Relaxed structures from a DFT study of Hf on Si's site at the Frank partial of interstitial type in Si (Fd-3m)

They can include metastable forms and reference structures, such as a clean host or a free molecule. Learned potentials proposed many of the starting structures, and made any amorphous part.

The defect in the dipole's cell (HfSi623, charge +2, net moment 0.8 μB), relaxed in r2SCAN:
624
Lattice="20.0514 -20.3168 -0.0005 20.2121 20.3168 -0.0013 0 0 15.3992" pbc="T T T"
Si 25.352 -12.399 0.018
Si 25.365 -10.056 0.049
Si 18.646 -9.757 0.019
Si 14.117 -9.159 0.007
Si 20.896 -9.009 0.035
Si 14.137 -6.767 0.043
Si 27.804 2.971 0.021
Si 25.55 6.81 0.027
Si 18.797 9.017 0.032
Si 21.044 9.772 0.011
Si 14.336 12.387 0.02
Si 27.651 -9.539 0.087
Si 27.65 -7.161 0.093
Si 20.922 -6.657 0.067
Si 29.932 -6.656 0.074
Si 23.201 -5.971 0.082
Si 16.372 -5.896 0.063
Si 29.954 -4.295 0.102
Si 23.246 -3.593 0.113
Si 16.387 -3.517 0.11
Si 25.533 -2.885 0.128
Si 11.803 -2.812 0.118
Si 18.667 -2.737 0.114
Si 21.034 2.753 0.108
Si 23.308 3.541 0.094
Si 16.452 3.599 0.126
Si 23.323 5.921 0.051
Si 16.494 5.974 0.089
Si 9.773 6.554 0.124
Si 18.772 6.666 0.066
Si 12.042 7.127 0.108
Si 12.038 9.507 0.088
Si 14.323 10.042 0.052
Si 25.393 -0.459 0.154
Si 18.715 -0.365 0.176
Si 20.992 0.381 0.167
Si 14.166 2.889 0.157
Si 9.756 4.157 0.173
Si 14.179 0.47 0.269
Si 27.503 0.549 0.259
Si 11.916 -0.297 0.423
Si 8.296 -1.338 1.476
Si 6.009 -1.134 1.604
Si 31.314 1.354 1.619
Si 5.951 1.128 1.667
Si 33.609 1.121 1.709
Si 22.079 18.35 1.744
Si 19.74 -19.147 1.77
Si 6.383 -4.762 1.843
Si 8.503 -3.633 1.842
Si 35.811 -1.951 1.793
Si 33.682 -1.138 1.752
Hf 29.252 -0.587 1.795
Si 3.84 1.96 1.75
Si 37.805 1.982 1.758
Si 22.127 16.009 1.84
Si 19.93 19.159 1.77
Si 24.112 -16.057 1.878
Si 17.555 -15.993 1.854
Si 19.751 -15.199 1.868
Si 26.437 -13.251 1.943
Si 13.071 -13.197 1.879
Si 19.75 -12.868 1.904
Si 15.26 -12.227 1.897
Si 21.985 -12.141 1.922
Si 15.272 -9.869 1.929
Si 10.808 -9.563 1.895
Si 17.502 -9.014 1.947
Si 10.857 -7.185 1.89
Si 33.333 -4.754 1.913
Si 35.623 -4.258 1.881
Si 31.151 3.683 1.853
Si 6.359 4.739 1.902
Si 33.293 4.789 1.851
Si 28.832 7.234 1.891
Si 22.192 9.035 1.939
Si 28.884 9.611 1.892
Si 24.417 9.9 1.92
Si 17.705 12.147 1.919
Si 24.427 12.255 1.887
Si 19.938 12.881 1.898
Si 13.252 13.236 1.949
Si 26.611 13.23 1.867
Si 19.934 15.213 1.861
Si 28.736 -10.449 2.018
Si 22.009 -9.806 1.957
Si 24.285 -9.184 1.975
Si 31.001 -7.522 2.023
Si 24.312 -6.82 2.001
Si 17.523 -6.652 1.984
Si 26.593 -6.204 2.015
Si 12.981 -6.027 1.971
Si 19.787 -5.878 1.997
Si 26.672 -3.795 2.029
Si 12.971 -3.592 2.033
Si 19.824 -3.514 2.033
Si 29.006 -3.277 2.023
Si 22.116 -2.783 2.044
Si 15.233 -2.736 2.042
Si 24.472 2.759 2.023
Si 19.884 3.529 2.031
Si 26.718 3.649 2.017
Si 19.915 5.893 1.994
Si 26.709 6.08 1.959
Si 13.107 6.197 2.037
Si 22.174 6.673 1.974
Si 15.388 6.819 2.011
Si 8.693 7.488 2.034
Si 15.409 9.181 1.979
Si 17.684 9.812 1.955
Si 10.958 10.42 2.018
Si 22.145 -0.407 2.099
Si 17.577 0.421 2.109
Si 24.423 0.359 2.136
Si 17.597 2.797 2.053
Si 10.79 3.152 2.132
Si 13.071 3.792 2.074
Si 15.309 -0.342 2.167
Si 10.876 0.716 2.423
Si 8.823 -0.069 3.339
Si 5.029 -1.923 3.551
Si 7.15 1.596 3.586
Si 34.657 1.95 3.607
Si 20.752 -18.339 3.698
Si 32.487 -1.593 3.682
Si 2.872 -1.155 3.659
Si 36.837 -1.143 3.698
Si 30.857 0.193 3.685
Si 2.839 1.158 3.676
Si 36.809 1.172 3.675
Si 18.923 18.35 3.7
Si 20.825 -15.997 3.788
Si 23.043 -15.259 3.806
Si 16.461 -15.222 3.782
Si 16.429 -12.899 3.818
Si 23.074 -12.945 3.844
Si 18.643 -12.092 3.832
Si 11.957 -10.216 3.822
Si 9.708 -6.534 3.805
Si 5.179 -4.212 3.759
Si 9.729 -4.144 3.79
Si 32.248 -3.897 3.838
Si 7.438 3.882 3.824
Si 29.966 4.21 3.812
Si 34.5 4.242 3.77
Si 29.987 6.595 3.81
Si 32.126 7.738 3.809
Si 25.576 9.197 3.848
Si 27.737 10.262 3.818
Si 21.049 12.112 3.825
Si 27.784 12.626 3.797
Si 16.615 12.948 3.842
Si 23.26 12.925 3.808
Si 23.223 15.246 3.771
Si 16.644 15.262 3.806
Si 18.858 16.008 3.782
Si 25.355 -12.393 3.868
Si 25.37 -10.049 3.899
Si 18.652 -9.75 3.868
Si 27.655 -9.525 3.937
Si 14.12 -9.156 3.857
Si 20.902 -9.001 3.884
Si 27.653 -7.141 3.944
Si 14.139 -6.765 3.892
Si 20.935 -6.648 3.917
Si 23.219 -5.96 3.929
Si 16.375 -5.894 3.912
Si 27.928 2.878 3.94
Si 23.319 3.537 3.943
Si 23.327 5.918 3.901
Si 16.495 5.975 3.939
Si 18.773 6.666 3.916
Si 25.555 6.807 3.884
Si 18.797 9.017 3.882
Si 12.037 9.509 3.942
Si 21.044 9.771 3.861
Si 14.322 10.042 3.903
Si 14.336 12.385 3.873
Si 29.925 -6.593 3.97
Si 29.943 -4.207 3.995
Si 23.285 -3.58 3.954
Si 16.39 -3.516 3.958
Si 25.59 -2.878 3.962
Si 11.802 -2.812 3.968
Si 18.671 -2.736 3.962
Si 25.702 -0.456 4.013
Si 18.724 -0.366 4.023
Si 21.005 0.38 4.014
Si 21.043 2.752 3.957
Si 14.166 2.889 4.007
Si 16.453 3.6 3.976
Si 9.754 4.157 4.023
Si 9.772 6.555 3.974
Si 12.04 7.129 3.959
Si 28.088 0.37 4.117
Si 14.178 0.47 4.119
Si 11.915 -0.297 4.273
Si 8.293 -1.338 5.326
Si 6.005 -1.133 5.455
Si 5.947 1.129 5.518
Si 31.533 1.469 5.52
Si 19.742 -19.144 5.623
Si 35.847 -1.961 5.622
Si 33.741 -1.115 5.581
Si 33.783 1.149 5.552
Si 3.835 1.96 5.603
Si 37.808 1.986 5.615
Si 22.08 18.353 5.595
Si 19.931 19.162 5.62
Si 24.111 -16.057 5.728
Si 17.555 -15.989 5.704
Si 19.751 -15.198 5.716
Si 13.092 -13.175 5.733
Si 15.274 -12.213 5.749
Si 10.809 -9.564 5.747
Si 10.858 -7.186 5.74
Si 6.383 -4.762 5.693
Si 35.631 -4.261 5.731
Si 8.502 -3.633 5.691
Si 31.202 3.746 5.726
Si 33.329 4.822 5.714
Si 28.835 7.232 5.746
Si 28.886 9.61 5.743
Si 24.428 12.254 5.736
Si 19.938 12.882 5.746
Si 26.611 13.23 5.717
Si 19.934 15.213 5.71
Si 22.127 16.013 5.689
Si 26.437 -13.25 5.793
Si 19.752 -12.866 5.754
Si 21.988 -12.138 5.771
Si 15.28 -9.858 5.78
Si 22.012 -9.802 5.807
Si 24.289 -9.177 5.826
Si 17.509 -9.007 5.797
Si 17.529 -6.646 5.832
Si 12.981 -6.027 5.82
Si 19.793 -5.873 5.844
Si 33.335 -4.744 5.763
Si 6.358 4.741 5.752
Si 19.916 5.892 5.842
Si 26.718 6.066 5.807
Si 22.176 6.672 5.822
Si 22.193 9.034 5.788
Si 15.409 9.181 5.829
Si 17.683 9.814 5.804
Si 24.418 9.898 5.77
Si 17.705 12.149 5.769
Si 13.252 13.245 5.797
Si 28.737 -10.443 5.867
Si 31.002 -7.515 5.88
Si 24.316 -6.812 5.853
Si 26.598 -6.196 5.873
Si 26.647 -3.785 5.898
Si 12.972 -3.592 5.882
Si 19.835 -3.509 5.877
Si 28.926 -3.141 5.945
Si 22.132 -2.781 5.881
Si 15.234 -2.736 5.89
Si 22.197 -0.406 5.915
Si 24.499 0.351 5.928
Si 17.599 2.796 5.901
Si 24.491 2.752 5.863
Si 19.887 3.529 5.877
Si 26.738 3.63 5.859
Si 13.069 3.793 5.922
Si 13.106 6.198 5.887
Si 15.387 6.819 5.86
Si 8.692 7.492 5.883
Si 10.958 10.425 5.871
Si 15.311 -0.343 6.014
Si 17.581 0.42 5.954
Si 10.788 3.152 5.981
Si 28.866 -0.682 6.239
Si 10.873 0.716 6.271
Si 8.82 -0.068 7.189
Si 30.88 0.082 7.262
Si 5.027 -1.921 7.403
Si 7.146 1.596 7.437
Si 32.547 -1.587 7.498
Si 2.87 -1.155 7.512
Si 36.838 -1.145 7.548
Si 2.834 1.159 7.531
Si 34.704 1.956 7.496
Si 20.746 -18.339 7.557
Si 20.823 -15.996 7.638
Si 16.472 -15.216 7.638
Si 5.179 -4.211 7.609
Si 9.728 -4.145 7.639
Si 36.842 1.17 7.551
Si 34.517 4.247 7.632
Si 27.784 12.624 7.647
Si 23.222 15.25 7.618
Si 18.862 16.007 7.633
Si 18.925 18.349 7.551
Si 23.042 -15.259 7.656
Si 16.435 -12.895 7.671
Si 23.074 -12.944 7.694
Si 25.356 -12.39 7.718
Si 18.647 -12.09 7.684
Si 11.957 -10.219 7.674
Si 25.372 -10.046 7.749
Si 18.652 -9.75 7.719
Si 14.119 -9.157 7.708
Si 20.901 -9.003 7.734
Si 14.139 -6.765 7.742
Si 9.708 -6.535 7.655
Si 32.254 -3.879 7.68
Si 7.438 3.882 7.673
Si 29.956 4.199 7.665
Si 23.33 5.913 7.746
Si 29.982 6.585 7.666
Si 25.559 6.799 7.728
Si 32.123 7.734 7.659
Si 18.797 9.017 7.73
Si 25.577 9.192 7.696
Si 21.042 9.773 7.708
Si 27.737 10.26 7.669
Si 21.049 12.113 7.674
Si 14.336 12.389 7.72
Si 16.616 12.949 7.693
Si 23.258 12.93 7.654
Si 16.647 15.263 7.659
Si 27.658 -9.521 7.788
Si 27.656 -7.137 7.797
Si 20.929 -6.652 7.767
Si 29.922 -6.561 7.809
Si 23.209 -5.966 7.781
Si 16.375 -5.894 7.761
Si 29.939 -4.158 7.846
Si 23.258 -3.589 7.812
Si 16.392 -3.515 7.806
Si 25.546 -2.882 7.83
Si 11.802 -2.813 7.816
Si 18.675 -2.736 7.806
Si 21.028 0.378 7.839
Si 21.046 2.75 7.8
Si 27.898 2.843 7.798
Si 23.324 3.53 7.783
Si 16.451 3.599 7.821
Si 16.494 5.974 7.786
Si 9.772 6.556 7.823
Si 18.771 6.667 7.762
Si 12.041 7.129 7.809
Si 12.037 9.51 7.792
Si 14.322 10.044 7.752
Si 25.545 -0.458 7.927
Si 18.738 -0.365 7.859
Si 14.164 2.887 7.853
Si 9.754 4.157 7.872
Si 14.175 0.469 7.963
Si 11.913 -0.299 8.119
Si 27.798 0.319 8.094
Si 8.293 -1.337 9.175
Si 31.387 1.361 9.246
Si 6.004 -1.134 9.306
Si 33.742 -1.112 9.423
Si 5.945 1.129 9.37
Si 33.672 1.149 9.366
Si 22.077 18.351 9.448
Si 19.746 -19.146 9.49
Si 6.382 -4.76 9.542
Si 8.502 -3.632 9.541
Si 35.846 -1.953 9.477
Si 3.833 1.959 9.456
Si 37.814 1.983 9.491
Si 22.129 16.011 9.54
Si 19.927 19.16 9.476
Si 24.111 -16.057 9.578
Si 17.558 -15.991 9.559
Si 19.753 -15.198 9.57
Si 13.081 -13.197 9.581
Si 26.437 -13.25 9.642
Si 19.752 -12.867 9.606
Si 15.265 -12.224 9.598
Si 21.987 -12.14 9.622
Si 15.275 -9.867 9.63
Si 10.808 -9.565 9.597
Si 17.503 -9.013 9.646
Si 10.858 -7.187 9.59
Si 33.331 -4.742 9.604
Si 35.626 -4.255 9.579
Si 31.188 3.665 9.557
Si 6.358 4.741 9.602
Si 33.306 4.794 9.561
Si 28.832 7.23 9.597
Si 22.19 9.036 9.633
Si 28.884 9.608 9.595
Si 24.412 9.908 9.61
Si 17.707 12.147 9.619
Si 24.425 12.261 9.581
Si 19.939 12.882 9.597
Si 13.253 13.247 9.643
Si 26.61 13.232 9.566
Si 19.937 15.213 9.561
Si 28.738 -10.444 9.716
Si 22.009 -9.805 9.657
Si 24.285 -9.181 9.676
Si 31 -7.5 9.72
Si 24.308 -6.817 9.704
Si 17.522 -6.652 9.683
Si 26.589 -6.203 9.724
Si 12.981 -6.028 9.67
Si 19.785 -5.879 9.695
Si 12.971 -3.593 9.73
Si 19.819 -3.515 9.73
Si 22.108 -2.785 9.738
Si 15.233 -2.737 9.737
Si 17.594 2.795 9.745
Si 24.466 2.756 9.722
Si 19.88 3.529 9.718
Si 26.722 3.622 9.708
Si 19.912 5.893 9.687
Si 26.713 6.064 9.659
Si 13.109 6.192 9.733
Si 22.171 6.674 9.664
Si 15.388 6.817 9.709
Si 8.693 7.492 9.733
Si 15.411 9.179 9.676
Si 17.685 9.812 9.653
Si 10.956 10.434 9.715
Si 26.626 -3.794 9.75
Si 28.904 -3.155 9.809
Si 22.134 -0.408 9.788
Si 17.575 0.42 9.788
Si 24.401 0.36 9.821
Si 10.789 3.15 9.83
Si 13.071 3.789 9.77
Si 15.308 -0.343 9.856
Si 28.816 -0.712 10.112
Si 10.877 0.714 10.12
Si 8.825 -0.07 11.037
Si 30.842 0.062 11.091
Si 5.025 -1.922 11.254
Si 32.523 -1.596 11.33
Si 7.152 1.595 11.284
Si 34.611 1.933 11.328
Si 20.749 -18.34 11.417
Si 2.868 -1.156 11.365
Si 36.828 -1.145 11.405
Si 2.837 1.157 11.387
Si 36.776 1.169 11.396
Si 18.917 18.351 11.409
Si 20.825 -15.998 11.49
Si 23.043 -15.259 11.507
Si 16.459 -15.228 11.488
Si 16.425 -12.905 11.52
Si 23.074 -12.945 11.544
Si 18.639 -12.097 11.533
Si 11.955 -10.224 11.523
Si 9.708 -6.532 11.504
Si 5.179 -4.212 11.46
Si 9.729 -4.143 11.488
Si 32.248 -3.889 11.526
Si 7.439 3.882 11.522
Si 29.957 4.175 11.497
Si 34.5 4.23 11.48
Si 29.987 6.57 11.509
Si 32.121 7.728 11.506
Si 25.568 9.212 11.535
Si 27.734 10.267 11.516
Si 21.049 12.112 11.525
Si 27.783 12.629 11.496
Si 16.617 12.948 11.541
Si 23.259 12.926 11.506
Si 23.222 15.247 11.471
Si 16.647 15.262 11.503
Si 18.86 16.008 11.482
Si 25.355 -12.393 11.568
Si 25.37 -10.049 11.599
Si 18.646 -9.756 11.569
Si 27.657 -9.527 11.637
Si 14.117 -9.16 11.557
Si 20.895 -9.008 11.584
Si 27.652 -7.143 11.645
Si 14.136 -6.769 11.592
Si 20.921 -6.658 11.617
Si 23.201 -5.972 11.631
Si 16.37 -5.898 11.611
Si 21.022 2.754 11.648
Si 23.293 3.546 11.628
Si 23.315 5.926 11.593
Si 16.495 5.973 11.636
Si 18.773 6.665 11.613
Si 25.538 6.829 11.557
Si 18.797 9.016 11.581
Si 12.04 9.5 11.628
Si 21.044 9.771 11.559
Si 14.324 10.04 11.599
Si 14.34 12.384 11.564
Si 29.919 -6.572 11.659
Si 29.932 -4.168 11.701
Si 23.242 -3.596 11.663
Si 16.384 -3.519 11.657
Si 25.528 -2.889 11.682
Si 11.804 -2.812 11.666
Si 18.662 -2.739 11.658
Si 18.696 -0.367 11.709
Si 20.959 0.381 11.688
Si 14.167 2.888 11.704
Si 27.881 2.85 11.652
Si 16.453 3.598 11.672
Si 9.755 4.156 11.721
Si 9.773 6.553 11.671
Si 12.043 7.122 11.652
Si 25.505 -0.466 11.783
Si 14.182 0.469 11.814
Si 11.919 -0.298 11.969
Si 27.762 0.318 11.958
Si 8.296 -1.338 13.024
Si 31.313 1.333 13.102
Si 6.008 -1.134 13.154
Si 5.955 1.128 13.218
Si 33.614 1.136 13.237
Si 19.718 -19.147 13.335
Si 35.823 -1.955 13.329
Si 33.707 -1.125 13.268
Si 3.846 1.959 13.304
Si 37.775 1.978 13.331
Si 22.073 18.352 13.301
Si 19.921 19.159 13.33
Si 24.112 -16.057 13.428
Si 17.551 -15.995 13.407
Si 19.748 -15.202 13.418
Si 13.073 -13.204 13.43
Si 15.258 -12.23 13.448
Si 10.807 -9.563 13.444
Si 10.857 -7.185 13.439
Si 6.383 -4.761 13.393
Si 33.34 -4.758 13.443
Si 35.629 -4.26 13.425
Si 8.504 -3.633 13.391
Si 31.169 3.652 13.41
Si 33.295 4.782 13.41
Si 28.83 7.234 13.433
Si 28.884 9.611 13.439
Si 24.427 12.256 13.435
Si 19.938 12.881 13.447
Si 26.61 13.231 13.417
Si 19.933 15.213 13.411
Si 22.126 16.01 13.391
Si 26.437 -13.253 13.492
Si 19.747 -12.87 13.455
Si 21.983 -12.143 13.471
Si 15.271 -9.872 13.479
Si 22.006 -9.808 13.506
Si 24.283 -9.185 13.526
Si 17.499 -9.017 13.496
Si 31.01 -7.546 13.545
Si 17.518 -6.656 13.533
Si 12.98 -6.027 13.52
Si 19.78 -5.883 13.545
Si 26.665 3.703 13.502
Si 6.359 4.738 13.451
Si 19.913 5.893 13.542
Si 26.689 6.113 13.48
Si 22.171 6.674 13.521
Si 22.191 9.036 13.487
Si 15.41 9.181 13.527
Si 17.685 9.812 13.504
Si 24.415 9.9 13.466
Si 17.705 12.148 13.469
Si 13.256 13.233 13.488
Si 28.737 -10.452 13.565
Si 24.304 -6.821 13.554
Si 26.588 -6.213 13.573
Si 26.615 -3.802 13.598
Si 12.971 -3.592 13.582
Si 19.811 -3.52 13.581
Si 22.096 -2.789 13.589
Si 15.233 -2.737 13.591
Si 22.072 -0.412 13.616
Si 24.307 0.367 13.627
Si 17.595 2.796 13.601
Si 24.435 2.768 13.556
Si 19.881 3.529 13.578
Si 13.072 3.791 13.621
Si 13.108 6.197 13.584
Si 15.389 6.818 13.56
Si 8.692 7.486 13.582
Si 10.961 10.403 13.552
Si 28.9 -3.186 13.672
Si 15.308 -0.342 13.715
Si 17.575 0.421 13.655
Si 10.79 3.151 13.68
Si 28.75 -0.721 14.007
Si 10.88 0.715 13.97
Si 8.827 -0.071 14.887
Si 30.844 -0.005 14.989
Si 5.03 -1.923 15.101
Si 7.156 1.595 15.136
Si 20.753 -18.34 15.249
Si 32.537 -1.65 15.207
Si 2.874 -1.156 15.21
Si 2.84 1.157 15.226
Si 36.755 1.166 15.249
Si 34.583 1.93 15.187
Si 20.824 -15.998 15.338
Si 16.458 -15.229 15.335
Si 5.179 -4.212 15.309
Si 9.729 -4.144 15.339
Si 36.807 -1.148 15.259
Si 29.935 4.195 15.335
Si 34.497 4.229 15.326
Si 27.784 12.625 15.346
Si 23.223 15.246 15.32
Si 18.856 16.008 15.333
Si 18.902 18.352 15.259
Si 23.042 -15.261 15.355
Si 16.423 -12.906 15.369
Si 23.071 -12.948 15.393
Si 18.638 -12.098 15.383
Si 11.954 -10.219 15.371
Si 9.708 -6.534 15.354
Si 32.252 -3.941 15.371
Si 7.44 3.882 15.373
Si 29.978 6.586 15.355
Si 32.117 7.733 15.353
Si 25.573 9.199 15.396
Si 27.736 10.262 15.366
Si 21.049 12.112 15.375
Si 16.614 12.949 15.393
Si 23.26 12.925 15.357
Si 16.642 15.264 15.356
